Calculated properties

With AMSET without the carriers' screening of phonons (r2SCAN's bands fitted to HSE06's, with spin-orbit coupling), we obtain for Bi2Nb3Te5 (space group I-43m, No. 217) (temperature: 600, bands: hse06, carriers: holes, doping: 19) a S (AMSET, p = 10¹⁹ cm⁻³, T = 600 K) of 458 μV/K, an AMSET power factor S²σ at optimal hole doping at 600 K of 86.4 μW/(cm K²), a p-type PF_max (AMSET, best axis, 600 K) of 86.4 μW/(cm K²), a ratio of the maximum p-type power factor along the best axis to the worst-axis power factor at the same carrier concentration (AMSET, 600 K) of 1.0 and a figure of merit zT at 600 K and optimal hole doping, using an assumed value of κl of 2.15.
Calculations on KInBr2 (space group P2_1/m, No. 11) (gap: HSE06, wavelength: 589, thickness: 500) with an independent-particle absorption spectrum (r2SCAN+rVV10, shifted to HSE06's gap) yield a theoretical offset of the absorption edge above Eg of 0.00 eV and a Δn at 589 nm of 0.836.
With DFT-r2SCAN, we obtain for LiN3 (space group C2/m) a modulus of elasticity in shear of 16 GPa and an E-modulus of 43 GPa.
With Boltzmann equation in PET-MAD, on a structure that the potential relaxed and DFT didn't, we obtain for CuAuIn2Te4 (space group I-4) (temperature: 300) an average fractional linewidth Γ/ω at T = 300 K from the phonon BTE with an ML potential of 12.75 %.